Computed values

| formula | space group | system | theory | result |
|---|---|---|---|---|
| RuNiSi | - | (001) film, about 10 Å thick (on the ordered crystal's own axes), with Pd for the outermost Ni | PBEsol | work function 4.70 eV |
| tetragonal TaTi4C5 | I4/m, no. 87 | neutral C vacancy (next to 1 Ta and 5 Ti), 30-atom host supercell, chemical potentials taken from the elemental phases | r2SCAN | formation energy 0.88 eV |
| MnCoFe2Pt4Pd2Ni2 | Pm | - | MACE-MPA-0 (machine-learned potential) | transverse speed of sound in a polycrystal 2.350 km/s; elastic Debye temperature 325.8 K |
| Bi3Sb2Se | C2/m | - | optB88-vdW | density of states within about 0.4 eV of the Fermi level 0.505 states/eV per atom |
| tetragonal TaPdZn2 | P4/mmm, no. 123 | (110) surface plane, t_film = 10.1 Å | r2SCAN+SOC | density of states within about 0.2 eV of the Fermi level 0.571 states/eV per atom |
| Zr5AlSb3 | P63/mcm | neutral Zr-on-Al antisite, 36-atom cell, from the pure elements | r2SCAN | formation energy 2.58 eV |
| NaBaCoH6 | F-43m | - | HSE06 | calculated widest gap near the Fermi level 4.387 eV; calculated gap between filled and empty levels 4.387 eV |
| trigonal La3P2S | P-3m1, no. 164 | (11-20) surface plane, t_film = 8.4 Å | r2SCAN+SOC | surface energy 1.25 J/m2 |